DFT results

We ran PBEsol on a (10$\bar{1}$0) slab of NbMo$_6$ [R$\bar{3}$] (10.2 Å thick) and found that its surface energy σ is 3.23 J/m^2.
When a (110) slab of Pd$_8$Sn [I4/mmm] (5.9 Å thick) is calculated with r²SCAN, the surface energy σ is 1.70 J/m^2.
We ran PBEsol on the (100) surface of GdRuSi [P4/nmm] (6.3 Å film) and found that its surface energy σ is 1.74 J/m^2.
When a (110) slab of YLuS$_3$ [Cmcm] (7.1 Å thick) is calculated with PBEsol, the surface energy σ is 1.02 J/m^2.
When a (11$\bar{2}$0) slab of CdHgSSe [P3m1] (6.3 Å thick) is calculated with r²SCAN, the surface energy σ is 0.28 J/m^2.
We ran HSE06 on the (100) surface of Mg2Pd2In3 [C2/m] (13.7 Å film) (remark: doubtful: it includes the strain energy of another functional's geometry) and found that its surface energy σ is 0.94 J/m^2.
We ran LDA on a (0001) slab of ZrTi$_2$Ni$_9$ [R$\bar{3}$m] (18.7 Å thick) (remark: doubtful: it includes the strain energy of another functional's geometry) and found that its surface energy σ is 2.63 J/m^2.
We ran HISS on a (001) slab of Y$_3$Cu$_4$Si$_2$ [C2/m] (7.7 Å thick) (remark: doubtful: it includes the strain energy of another functional's geometry) and found that its surface energy σ is 1.20 J/m^2.
We ran MS1 on a (101) slab of Rb$_2$OsO$_4$ [I$\bar{4}$2m] (10.2 Å thick) (remark: doubtful: it includes the strain energy of another functional's geometry) and found that its surface energy σ is 0.12 J/m^2.
When a (110) slab of MgAu$_2$Bi [P4/mmm] (7.3 Å thick) is calculated with PBEsol+D3 (remark: doubtful: it includes the strain energy of another functional's geometry), the surface energy σ is 1.25 J/m^2.
We ran PET-OMAD-S (machine-learned potential) on a (110) slab of MnP-type PdGe [Pnma] (6.1 Å thick) and found that its surface energy σ is 1.29 J/m^2.
When a (11$\bar{2}$0) slab of Hf$_3$RhS$_6$ [R$\bar{3}$] (9.1 Å thick) is calculated with MACE-MPA-0 (machine-learned potential), the surface energy σ is 0.60 J/m^2.